Simulation summary

formula  space group  system  method  remark  result
antifluorite potassium selenide  -  -1.5% equibiaxial strain in (001)  r2SCAN  -  strain energy per atom 1.877 meV per atom; mean in-plane stress (negative in compression) -0.512 GPa
WC (tungsten carbide)  Cmcm, No. 63  -1.2% [100] uniaxial strain  SevenNet-l3i5 (machine-learned potential)  -  strain energy per atom 1.818 meV per atom; longitudinal stress in uniaxial tension (+) or compression (−) -4.522 GPa
InAlGa2N3P  Pm, No. 6  -2% equibiaxial strain in (001)  r2SCAN  -  strain energy per atom 10.48 meV per atom; mean in-plane stress (negative in compression) -5.946 GPa
MgCd2Zn3Se6  P31m, No. 157  +1.2% [1-100] uniaxial strain  PBEsol  doubtful: it includes the strain energy of another functional's geometry  strain energy per atom -0.618 meV per atom